First-principles data

GaN, migration of the Zr interstitial, +4 charge state; HSE06 (remark: In r2SCAN a form with the displaced host atom further from the guest, or the host further rearranged, lies up to 0.2 eV below the lowest compact form; this method missed its lab check); migration barrier in the (0 0 1) plane: 1.50 eV
N2OSi2, migration of the Ar interstitial, orthorhombic, neutral; r2SCAN (remark: this method missed its lab check); activation energy for migration along [0 0 1]: 0.81 eV
AlAs, In migration by the interstitial mechanism, zinc-blende, charge +3; RPA+ on r2SCAN's orbitals; barrier to long-range migration in 3D: 1.52 eV
BAs, Cr migration by the interstitial mechanism, zinc-blende, charge +1, unpaired electrons: 5; RPA+ on HSE06's orbitals (remark: this method missed its lab check); barrier to long-range migration in 3D: 1.67 eV
ZnSe, Ge migration by the interstitial mechanism, zinc-blende, charge +2; HSE06 (remark: this method missed its lab check); barrier to long-range migration in 3D: 0.86 eV
As2GaIn (P-4m2), migration of the Li interstitial, ordered zinc-blende, +1 charge state; HSE06; migration barrier in the (0 0 1) plane: 0.52 eV
MoS2 (P63/mmc), Ag migration by the interstitial mechanism, bulk 2H, charge +1; r2SCAN; migration barrier in the (0 0 1) plane: 0.49 eV
GeO2 (P42/mnm), H migration by the interstitial mechanism, rutile, charge +1; HSE06; migration barrier Em in the [0 0 1] direction: 0.73 eV
HfO2, Zr migration by the interstitial mechanism, monoclinic, charge +2; RPA+ on r2SCAN's orbitals (remark: this method missed its lab check); activation energy for migration along [1 0 1]: 2.54 eV
CSi (P6_3mc), diffusion of Si-site Ga via Si vacancies, 4H, -1 charge state, unpaired electrons: 2; r2SCAN; migration barrier in the (0 0 1) plane: 4.89 eV; energy at the top of the highest solute-atom jump: 3.85 eV
Nb (Im-3m), Mg migration by the vacancy mechanism, bcc, on Nb's site, paired with a vacancy of Nb; r2SCAN; E_mig for 3D diffusion: 0.56 eV; energy at the top of the highest solute-atom jump: 0.27 eV; Qd: 3.03 eV; formation energy of a vacancy: 2.82 eV; binding energy between a solute atom and a vacancy (positive if favourable): 0.35 eV
Al2O3 (C2/m), migration of the N interstitial, θ-phase, -3 charge state; HSE06; migration barrier Em in the [0 1 0] direction: 1.53 eV
ZnS, O migration by the interstitial mechanism, zinc-blende, charge 0; RPA+ on r2SCAN's orbitals (remark: this method missed its lab check); barrier to long-range migration in 3D: 1.47 eV
GaInO4Zn, migration of the Ag interstitial, ordered crystalline, +1 charge state; HSE06 (remark: this method missed its lab check); activation energy for migration along [0 1 0]: 0.37 eV
TiO2, F migration by the interstitial mechanism, rutile, charge -1; RPA+ on HSE06's orbitals (remark: In r2SCAN a form with the displaced host atom further from the guest, or the host further rearranged, lies up to 0.2 eV below the lowest compact form; this method missed its lab check); activation energy for migration along [0 0 1]: 0.25 eV
SiGe (F-43m), P migration by the interstitial mechanism, ordered zinc-blende, charge -1; r2SCAN; E_mig for 3D diffusion: 0.67 eV
YCrTeO6 (P-31c), Y migration by the vacancy mechanism, charge: 3, path: the easiest; r2SCAN+U on a learned potential's paths; migration barrier: 3.65 eV
TeZn, migration of the C interstitial, -2 charge state; HSE06; E_mig for 3D diffusion: 1.00 eV
In2O3, N migration by the vacancy mechanism, bixbyite, on O's site, paired with a vacancy of O, charge +1; RPA+ on HSE06's orbitals (remark: this method missed its lab check); barrier to long-range migration in 3D: 1.67 eV
AsCuK2 (Cmcm), Cu vacancy diffusion, ion charge: 1, path: the easiest; r2SCAN+rVV10 on a learned potential's paths; migration barrier: 1.28 eV
BeO (P6_3mc), migration of the Br interstitial, wurtzite, +1 charge state; r2SCAN; migration barrier in the (0 0 1) plane: 2.18 eV; Em (3D, upper bound): 2.31 eV
BN, migration of the Ag interstitial, hexagonal, neutral, unpaired electrons: 1; r2SCAN (remark: this method missed its lab check); migration barrier in the (0 0 1) plane: 0.08 eV
AsGa, migration of the Zr interstitial, +1 charge state, unpaired electrons: 3; HSE06 (remark: If the spin changes on the way, to 1 unpaired electrons, the barrier in r2SCAN could be as low as 1.26 eV); E_mig for 3D diffusion: 2.23 eV
O4SiZr, migration of the Ni interstitial, zircon-type, neutral; RPA+ on HSE06's orbitals (remark: this method missed its lab check); activation energy for migration along [0 0 1]: 0.03 eV